Simulation summary

monoclinic zirconium oxide [P2₁/c, monoclinic], Va_{O}, charge 0, on the O site with 4 Zr at 2.15 to 2.27 Å, atom: O with 4 Zr at 2.12 to 2.34 Å, 2.5 Å from the defect by r²SCAN ΔSCF (remark: such values missed their lab check) → core-level O 1s binding-energy shift (relative to the same site in the perfect crystal) 0.09 eV, core-level O 1s binding-energy shift (relative to the mean over O's sites in the perfect crystal) 0.31 eV, initial-state part of the O 1s shift (relative to the same site in the perfect crystal) 0.18 eV, final-state (screening) part of the O 1s shift (relative to the same site in the perfect crystal) -0.09 eV
diamond cubic Si [Fd-3m], N on Si's site, charge 0, C3v symmetry, local vibrational mode: the only one, 2-fold degenerate by r2SCAN meta-GGA → isotope shift of the harmonic wavenumber (¹⁵N in place of ¹⁴N at the defect's N) -17.2 cm-1
bare Ru(0001) slab, (2,4-dimethylpentadienyl)(ethylcyclopentadienyl)ruthenium adsorbed on a full inhibitor layer of bis(dimethylamino)dimethylsilane (bound by SiMe2(NMe2)2 → SiC6H17N2* + ½ H2; 1.9 per nm²), surface cell area 1.57 nm² by optB88-vdW//r²SCAN+rVV10 (remark: not checked against measurements) → molecular adsorption energy (negative if bound) -0.95 eV
Ge(110) with a single hydrogen atom chemisorbed on each first-layer germanium atom, etch step (*Ge)(*GeH)2GeH + HCl(g) → (*Ge)(*GeH)GeHCl + *GeH2 (HCl breaking the Ge-Ge chain bond), cell area 1.36 nm² by HSE06-D3(BJ)//r²SCAN+rVV10 (remark: r2SCAN+rVV10 missed its lab check on barriers) → activation barrier (from the adsorbed state) 2.04 eV, transition-state energy (relative to the separated reactants) 1.86 eV, reverse barrier 1.47 eV, overall barrier (largest rise from any state to a later one) 2.04 eV
bare (101̄0) surface of wurtzite ZnO, reaction MoO2Cl* → MoO2* + Cl* (further dissociation; following MoO2Cl2 → MoO2Cl* + Cl*; the grafted Mo is bonded to two O of the surface), 1.34 nm² supercell by r²SCAN+rVV10 (remark: not checked against measurements) → reaction energy 0.31 eV, reaction energy (to the product, at the best site found) -0.61 eV
monoclinic ordered Hf₀.₅Zr₀.₅O₂ [Pc, monoclinic], W_{Hf}, total magnetization (μB): 3 for q = -1, 2 for q = -2 by r2SCAN meta-GGA (remark: one charge is never the lowest (negative U); from an extrapolated curve; such values missed their lab check) → relaxation energy (charge -2, from the geometry of charge -1) 1.02 eV, Huang Rhys factor (charge -2, from the geometry of charge -1) 37
three-step thermal ALD of Al₃Ta with TaCl₅, AlCl₃ and H₂ pulses, in that order, on Al-terminated Al₃Ta(110), doses: 10 Pa for 2 s then 100 Pa for 10 s then 100 Pa for 10 s, with 5 s purges by a mean-field microkinetic model on RPBE//rev-vdW-DF2 (worse than guessing on published processes) (remark: this model missed its lab check; saturation is unsure, as dense layers rebuild the surface; no growth of Al3Ta; that may be false, as this functional puts deposition too far uphill) → net Al growth per cycle (200 °C) 0.00 atoms/nm², net Ta growth per cycle (200 °C) 0.00 atoms/nm², net Al growth per cycle (300 °C) 0.00 atoms/nm², net Ta growth per cycle (300 °C) 0.00 atoms/nm²
wurtzite AlN(0001) film sandwiched between two Mo(110) electrodes under short-circuit boundary conditions, 12 cation planes thick, bcc Mo strained to fit the film, abrupt single-domain model, at the interface that the polarization points toward by r²SCAN+rVV10 (remark: not checked against measurements) → areal density of contacts from the film's Al to the electrode's Mo 21.6 per nm², shortest length of contacts from the film's Al to the electrode's Mo 2.75 Å, mean length of contacts from the film's Al to the electrode's Mo 2.95 Å
metathesis reaction Ir(CH₂CHCH₂)(CO)₃ + AlH₃ → IrH(CO)₃ + AlH₂(CH₂CHCH₂) in the gas phase by transition-state theory with Eckart tunneling on r²SCAN-D4//ωB97X-D3(BJ) (remark: not checked against measurements) → log10 of the rate constant in cm³ molecule⁻¹ s⁻¹ (100 °C, high-pressure limit) -13.4, log10 of the rate constant in cm³ molecule⁻¹ s⁻¹ (200 °C, high-pressure limit) -13.3, log10 of the rate constant in cm³ molecule⁻¹ s⁻¹ (300 °C, high-pressure limit) -13.2, log10 of the rate constant in cm³ molecule⁻¹ s⁻¹ (400 °C, high-pressure limit) -13.2
amorphous Ga-Zn oxide (Ga:Zn = 1:2), Ga atom (bonded to 4 O; to 5 O without the defect; 3.78 Å from the defect) at an O vacancy holding two H (charge 0; as two H on metals; the missing O was bonded to 2 Ga and 1 Zn; nearest metals Ga at 1.8 Å, Zn at 2.0 Å, Zn at 2.5 Å, Zn at 2.6 Å and Zn at 3.5 Å) by r2SCAN meta-GGA (remark: such values missed their lab check; a learned potential made the glass; includes a lasting rearrangement of the glass) → quadrupole coupling C_Q of ⁷¹Ga 13.3 MHz, field-gradient asymmetry η 0.64
uncharged aqueous species [Zn(C₄H₄O₅)(H₂O)₅], octahedral, singlet, ligand bound by 1 carboxyl O, protonated at alcohol O; ligand, in any protonation state: L-malate by B3LYP-D4/C-PCM with 12 explicit outer waters → mean bond length from Zn to the ligand's carboxyl O 2.083 Å, mean bond length from Zn to water 2.149 Å, number of hydrogen bonds donated to the outer waters 7, number of hydrogen bonds accepted from the outer waters 9
gaseous N,N'-diisopropylacetamidine (HiPr-amd), C atom (bonded to 2 N and C), in the isolated-molecule limit by RPBE ΔSCF on r²SCAN+rVV10 geometries → core-level C 1s binding energy (from the vacuum level, calibrated to one measured line) 291.66 eV, core-level C 1s binding-energy shift (relative to C bonded to 4 H in gaseous CH4) 0.82 eV
MoSi₂ (moly disilicide), (320)-oriented surface, C11b structure, unreconstructed, vicinal to (110) by LDA on rescaled PBEsol geometries (remark: not checked against measurements) → surface energy 2.69 J/m2
antipolar orthorhombic (Pbca) HfO2 with Sn on 25% of the cation sites, stress-free, one quasi-random Hf24Sn8O64 cell by DFT (PBEsol) (remark: not checked against measurements) → shortest edge of the pseudocubic cell 4.997 Å, middle edge of the pseudocubic cell 5.054 Å, longest edge of the pseudocubic cell 5.214 Å
reaction of adsorbed Si₂H₆ with adsorbed Cl to form adsorbed SiH₃SiH₂ and adsorbed HCl on the Si-terminated (111) facet of NiSi₂ by RPBE//rev-vdW-DF2 → activation barrier from the separately adsorbed reactants 1.54 eV
TiI₃/Ti₅Si₃(0001) with mixed Si/Ti termination by rev-vdW-DF2 (remark: this method missed its lab check) → adsorption energy (negative if bound) -4.95 eV, formation energy (against Ti(s), HI(g) and H2(g)) -7.34 eV
amorphous form of InGaZnO₄, In atom (with a share of the trapped electrons; neighbours O at 2.13, 2.15, 2.17 and 2.22 Å; nearest metal Ga at 2.74 Å; 5.53 Å from the defect) at interstitial H (charge -1; as a hydroxyl; nearest metals Ga at 2.5 Å, Ga at 2.7 Å, In at 2.7 Å, Zn at 2.7 Å and Ga at 2.8 Å) by HSE06 ΔSCF on r²SCAN geometries (remark: not checked against measurements; a learned potential made the glass; it may ionize in a larger cell; metals trap two of the electrons, and in HSE06 such forms are almost never as stable as charge +1; includes a lasting rearrangement of the glass; without the cell's charged background, about 0.2 eV higher per unit of positive charge) → core-level In 3d binding-energy shift (relative to its element's mean in the defect-free film) -0.59 eV
amorphous In-Ga oxide (In:Ga = 2:1), O atom (of those within 4 Å) whose 1s level changes most at interstitial H (charge -1) by HSE06 ΔSCF on r²SCAN geometries (remark: not checked against measurements; a learned potential made the glass; without the cell's charged background, about 0.2 eV higher per unit of positive charge; some sites include a lasting rearrangement of the glass; most sites probably have a lower form) → core-level O 1s binding-energy shift (relative to its element's mean in the defect-free film, mean over 8 sites) -0.43 eV, core-level O 1s binding-energy shift (relative to its element's mean in the defect-free film, lowest of 8 sites) -0.91 eV, core-level O 1s binding-energy shift (relative to its element's mean in the defect-free film, highest of 8 sites) 0.07 eV
Si₃N₄(0001) (β phase, OH: 6.0 nm⁻², NH: 6.0 nm⁻²), surface Si atom (bonded to 4 N; 2.8 Å below the surface's top heavy atom; one of 9 alike) by PBEsol ΔSCF on r²SCAN+rVV10 geometries (remark: its lab check passed, but had no case like this; the surface is metastable, as it has a lower form) → core-level Si 2p3/2 binding energy (from the vacuum level, calibrated to one measured line) 107.08 eV
amorphous Ga-Zn oxide (Ga:Zn = 1:1), Ga atom (neighbours O at 1.78, 1.83 and 1.87 Å; nearest metal Ga at 2.83 Å; 2.29 Å from the defect) at an O vacancy holding one H (charge 0; as H on metal; the missing O was bonded to 2 Ga and 1 Zn; nearest metals Zn at 1.9 Å, Ga at 1.9 Å, Ga at 2.3 Å, Zn at 3.3 Å and Ga at 3.3 Å) by LAK on r²SCAN geometries (remark: not checked against measurements; a learned potential made the glass; the isotropic part lacks core polarization; this form is never the stable one in HSE06) → isotropic ⁶⁹Ga hyperfine coupling 481 MHz, principal ⁶⁹Ga hyperfine value (smallest in size) 428 MHz, principal ⁶⁹Ga hyperfine value (middle in size) 429 MHz, principal ⁶⁹Ga hyperfine value (largest in size) 586 MHz
gaseous WF3(OH)⁺, doublet, cation of: trifluoro(hydroxo)tungsten by ωB97X-D3(BJ) → zero-point energy 0.560 eV, lowest harmonic wavenumber 162 cm-1, highest harmonic wavenumber 3772 cm-1
bixbyite indium sesquioxide [Ia3̄, cubic], Mo_{In}, Wyckoff 24d, CN = 6 (O), d_avg = 2.19 Å by DD-RSH-CAM → distance from the Mo atom to its nearest neighbour, O (charge +3) 1.82 Å, displacement of the Mo atom from the lattice site (charge +3) 0.08 Å, distance from the Mo atom to its nearest neighbour, O (charge +2) 1.86 Å, displacement of the Mo atom from the lattice site (charge +2) 0.04 Å, distance from the Mo atom to its nearest neighbour, O (charge +1) 2.00 Å, displacement of the Mo atom from the lattice site (charge +1) 0.02 Å
wurtzite Al₀.₇₅Sc₀.₂₅N doped with 16.7% La on the cation sites, film orientation (0001), +2% biaxial strain, Al₂₈Sc₁₂La₈N₄₈ simulation cell, one quasi-random structure by r²SCAN+rVV10 (remark: not checked against measurements) → lattice constant a 3.431 Å, lattice constant c 5.092 Å
cubic Na₂CdPb [F4̄3m, cubic], structure optimized with r2SCAN by r2SCAN meta-GGA → ballistic conductance per area (across the (001) plane) 0.121 ×10¹⁵ S/m², ballistic conductance per area (across the (110) plane) 0.114 ×10¹⁵ S/m², ballistic conductance per area (across the (111) plane) 0.112 ×10¹⁵ S/m²